First-principles data

HSE06 hybrid DFT gives an adatom of Au on free-standing monolayer 2H-WTe2 (remark: not checked against measurements) a binding energy of the free neutral atom to the sheet (positive if bound) of 0.72 eV.

PBEsol ΔSCF on r2SCAN+rVV10 geometries predicts that an O atom (bonded to C, and to Si of the surface) of intact adsorbed acetic acid on bare CoSi₂(111) slab whose topmost trilayer is Si–Co–Si (areal coverage of 0.91 per square nanometer) (remark: its lab check passed, but had no case like this; at best metastable, as a reacted form is lower) has a binding energy of the O 1s photoemission line (zero at the Fermi level, calibrated using one measured line) of 533.11 eV.

r2SCAN+rVV10 + harmonic transition-state theory on rescaled r2SCAN geometries and vibrations gives Iᵢ migration in Ir (Fm3̄m) (migrating iodine ejects and replaces a lattice iridium atom, exposed to I2 at 1 bar, for a hypothetical dilute solution that forms no compound) (remark: not checked against measurements; the small cell strains the interstitial, raising its energy; the small cell strains the saddle, raising its energy) a log₁₀[Φ/(atoms m⁻¹ s⁻¹)] at 100 °C of -178.5, a log₁₀[Φ/(atoms m⁻¹ s⁻¹)] at 400 °C of -91.2 and a log₁₀[Φ/(atoms m⁻¹ s⁻¹)] at 800 °C of -50.6.

LAK gives HfP₂ (Pnma) (relaxed using the r2SCAN functional, b the shortest axis and c the longest) a v_F (Fermi-surface average) of 5.05 ×10⁵ m/s.

r2SCAN+rVV10 predicts that perovskite BaTiO3 with 2 La for Ba and 1 Ba vacancy in 8 formula units (lowest arrangement found, stress-free, space group Cm) (remark: not checked against measurements) has a maximum oxygen offset with respect to its site in the ideal structure of 0.18 Å.

r2SCAN+rVV10 predicts that rock salt GaN with Lu on 33.3% of the cation sites (stress-free, one quasi-random Ga32Lu16N48 cell) (remark: this method missed its lab check) has an energy referenced to the wurtzite polymorph of 411.5 meV per formula unit.

harmonic transition-state theory on optB88-vdW//rev-vdW-DF2 gives the reaction Ru(cymene)(chd)* → Ru(cymene)* + chd* on Ru(0001) precovered with 0.6 cymene per nm² (1.59 nm² cell, chd: 1,3-cyclohexadiene, cymene: p-cymene) (remark: the same calculation in rev-vdW-DF2 missed its lab check on clean surfaces' barriers; DFT didn't follow the whole path; the saddle is mainly another motion than the bond's breaking; may be too fast, as any rise to the separated fragments isn't counted) a log10 of the forward rate constant in s⁻¹ at 200 °C of -21.8, a log10 of the forward rate constant in s⁻¹ at 300 °C of -15.6, a log10 of the forward rate constant in s⁻¹ at 400 °C of -11.1 and a log₁₀ of the reaction probability per gas-surface collision at 300 °C, without blocking by the layer of -20.3.

r2SCAN+rVV10 predicts that the band of the umbrella of SiH3 bonded to Ge (one mode per cell) at the reacting site after the step SiH3Cl(g) → SiH3* + Cl* (at neighbouring atoms of two dimers in one row (bare Ge and bare Ge)) on otherwise H-covered Si(001)-2×1 (2.4 nm² cell) (remark: the product may have lower forms) has a harmonic wavenumber of 853 cm-1 and a harmonic wavenumber ν̃ of the deuterated analogue (D instead of H) of 631 cm-1.

r2SCAN meta-GGA predicts that AlNi (Pm3̄m) (relaxed [100] tensile loading at a fixed hydrostatic pressure of 4 GPa, with the pressurized crystal as the stress and strain reference) (remark: past the first instability in r2SCAN) has a d_min(Ni–Ni) at peak stress (neighbor pairs of the unstrained lattice) of 2.5 Å, a longest Ni–Ni bond length at peak stress (bonds as defined in the unstrained crystal) of 4.62 Å, a d_min(Al–Al) at peak stress (neighbor pairs of the unstrained lattice) of 2.5 Å, a longest Al–Al bond length at peak stress (bonds as defined in the unstrained crystal) of 4.62 Å, a d_min(Ni–Al) at peak stress (neighbor pairs of the unstrained lattice) of 2.91 Å and a length of the longest original Ni–Al bond at the stress maximum of 2.91 Å.

ωB97M-V/SMD//B3LYP-D4 gives the aqueous cleavage of the Ti-N bond of Ti(OOH)(OH)2-NHTi(OH)3 (a cluster model of titanium nitride in peroxide) by acid hydrolysis with H3O⁺ (hydrolysis reaction, 3 additional explicit waters, etchant concentration 1 mol/L) (remark: this method missed its lab check; the metal has fewer neighbors than in many solids, so may react far more easily than its film; the metal may hold too few waters; ωB97M-V's barriers on metals are below measured ones; forms with a further bridge, which can be much lower, were left out) a largest free energy barrier at 25 °C measured from the reactants or any preceding minimum of 37.9 kJ/mol and a log10(k_Eyring/s⁻¹) per bond at 25 °C with 1 mol/L etchant of 6.2.

r2SCAN meta-GGA predicts that O-deficient orthorhombic Pca2_1 ZrO₂ with uncompensated vacancies on 1.56% of the O sites (uniform P → −P switching, polar ↔ spacer layer conversion, unstressed Zr₃₂O₆₃ cell) (remark: not checked against measurements) has a polarization switching barrier of 40.0 meV per formula unit, an energy of the switched state relative to the initial state, with the dopant sites unchanged of 7.9 meV per formula unit and a ½ΔP on switching, c-axis component of 52.4 μC/cm2.

r2SCAN meta-GGA gives the 180° ferroelectric domain wall parallel to (100) in the polar orthorhombic (Pca2_1) phase of Hf₀.₅Zr₀.₅O₂ (with the tetragonal pattern kept and the polar layers in register, cations ordered in planes that alternate along b) (remark: not checked against measurements) a domain-wall energy of 220.2 mJ/m², a coherent domain-wall motion barrier per step, with O kept in its cation tetrahedron of 96.8 mJ/m² and a polarization jump across the domain wall, O kept within its cation tetrahedron of 104.1 μC/cm2.

r2SCAN meta-GGA gives the C_O-Ta_Hf associate in m-HfO₂ (charge -1, at a 4-fold site of O, C1 symmetry, atom: the defect's C, with 1 Ta, 3 Hf and 3 O as neighbours) an on-site IFC along the stiffest principal axis (rest of the lattice fixed) of 33.2 eV/Å², an on-site force constant along the intermediate principal axis (all other atoms fixed) of 18.1 eV/Å² and a smallest eigenvalue of the on-site force-constant matrix with all other atoms held fixed of 15.9 eV/Å².

transition-state theory on rev-vdW-DF2//r2SCAN+rVV10 predicts that HfCl4 adsorbed on a full inhibitor layer of (dimethylamino)trimethylsilane (bound by SiMe3(NMe2) + H* → SiC3H9* + C2H7N; 3.4 per nm²), less one molecule per cell, on amorphous InGaZnO4 with 6.9 OH per nm² (1.16 nm² cell, gas at 10 Pa) (remark: not checked against measurements; it binds more strongly between the inhibitors; one patch of a glass that a learned potential made; the slab has a lower form; with estimated vibrations) has a log10(equilibrium coverage) of the molecularly adsorbed species at 250 °C, as a fraction of sites and with reactions neglected of -9.3.

r2SCAN+rVV10 predicts that the reaction HCl(g) → Cl(surface) + 1/2 H2(g) on initially bare β-Si3N4(10-10), after adsorbing 6.0 Cl per nm² (1.32 nm² cell) (remark: not checked against measurements; a rebuilt layer, which a real surface needn't reach) has an avg. reaction energy, zero to current coverage of -1.30 eV.

PBE0-D3(BJ) on r2SCAN+rVV10 geometries predicts that the reaction Si-O + H2O → Si-OH + H-O of one molecule with one Si-O bond in P2O5-SiO2 glass with an atomic ratio Si:P of 8:1 (model composition Si₃₂P₄O₇₄) (representative scissile bond of 1.62 Å, attacked Si center 4-fold coordinated by O, departing O 2-fold by Si with a bond angle of 148°) (remark: the same calculation in r2SCAN+rVV10 missed its lab check on reaction energies; the glass is a bond-switching model) has an energy of the product minus that of the free molecule plus the empty glass of 0.54 eV.